B at the C position (site 1 of 2) in hexagonal V4GaC3 (P63/mmc, no. 194) (16.7% B substitution) was studied in optB88-vdW, where its DOS within ~0.4 eV of EF equals 0.434 states/eV per atom.
Within r²SCAN+rVV10, neutral antisite Zn on the Ir sublattice in rhombohedral Sc4IrNi2Zn (R-3m, no. 166) (periodic cell with 32 atoms) is found to have a DOS within ~0.4 eV of EF of 0.624 states/eV per atom.
A neutral Sn interstitial in NbSnPt2S8 (C2/m) (24-atom cell) was studied in HSE06 (remark: doubtful: the average over energy may be far from the value at the Fermi level itself, and can even change the other way), where its DOS within ~0.4 eV of EF equals 0.234 states/eV per atom.
Within HSE03, Zn at the Ge position in tetragonal SrMg6Ge2 (P4/mmm, no. 123) (1 out of 8) is found to have a DOS within ~0.4 eV of EF of 0.300 states/eV per atom.
Within PBEsol, K2HfNbO6 (Fm-3m) is found to have a DOS within ~0.4 eV of EF of 0.487 states/eV per atom.
Within LDA (VWN), Pt at the Rh position in L12 NbRh3 (16.7% Pt substitution) (remark: doubtful: the average over energy may be far from the value at the Fermi level itself, and can even change the other way) is found to have a DOS within ~0.4 eV of EF of 0.608 states/eV per atom.
Within r²SCAN, a neutral vacancy on the As sublattice (site 1 of 3) in monoclinic ordered In0.6Al0.4As (C2/m, no. 12) (periodic cell with 30 atoms) is found to have a DOS within ~0.4 eV of EF of 0.311 states/eV per atom.
Within r²SCAN, the neutral vanadium self-interstitial in monoclinic Mo2VSe6 (Cm, no. 8) (periodic cell with 27 atoms) is found to have a DOS within ~0.4 eV of EF of 0.144 states/eV per atom, a DOS spin polarization near EF of 39.80 %, a net magnetic moment of the simulation cell (spin only) of 2.042 Bohr magnetons and a highest spin magnetic moment among all atomic sites of 2.196 Bohr magnetons.
tetragonal Ca2Au4InAl3 (P-4m2, no. 115) was studied in r²SCAN, where its DOS within ~0.4 eV of EF equals 0.388 states/eV per atom.
A neutral Al-on-Ru antisite in TiRuNiAl (F-43m) (32-atom cell) was studied in HSE06, where its DOS within ~0.4 eV of EF equals 0.510 states/eV per atom.
Within r²SCAN+SOC, Y substituting for Sc in Sc3Pt3CuGe2 (P31m) (1 in 9) is found to have a DOS within ~0.4 eV of EF of 0.479 states/eV per atom.
Within HSE06, a neutral vacancy on the Co sublattice in tetragonal Y2Co2Zn (P4/mbm, no. 127) (periodic cell with 30 atoms) is found to have a DOS within ~0.4 eV of EF of 0.527 states/eV per atom, a DOS spin polarization near EF of -12.84 %, a net magnetic moment of the simulation cell (spin only) of 10.12 Bohr magnetons and a highest spin magnetic moment among all atomic sites of 1.750 Bohr magnetons.